formula	space group	theory	E_form [eV per atom]	experiment
dichromium carbide (Cr₂C)	Pbcn, no. 60	GGA-PBEsol	-0.2	-
NaH	Fm-3m	r²SCAN	-0.3	formation enthalpy -56.275 kJ/mol (298.15 K)
SiP₄Se₈	F-43m, no. 216	r2SCAN+rVV10	0.0	-
Ti₆Ga₂N	P-3m1, no. 164	r²SCAN	-0.8	-
AlSiSe	R-3m	r²SCAN	-0.6	-
Ti₂V₂O₇	P-1, no. 2	r2SCAN+U	-2.9	-
ErCo₃Ga₂	P6/mmm, no. 191	r²SCAN	-0.3	-
Mg5ZnO6	C2/m	r²SCAN	-2.7	-
Cu2Au5	I4/mmm	r²SCAN	0.0	-
Co₂Pd₃	R-3m, no. 166	r²SCAN	0.1	-
Ru3Al2Si	Cmmm	r²SCAN	-0.8	-
Fe₁₀AlB₃	Fm-3m, no. 225	r²SCAN	-0.1	-
CaMg₃Si₄O₁₂	C2, no. 5	r²SCAN	-3.1	-
K₂Cu₂Te₅	Cmcm, no. 63	r²SCAN	-0.5	-
YIn₃Se₆	R3, no. 146	r²SCAN	-1.0	-
barium hexafluorophosphate (Ba(PF₆)₂)	P-4m2, no. 115	r2SCAN+rVV10	-3.2	-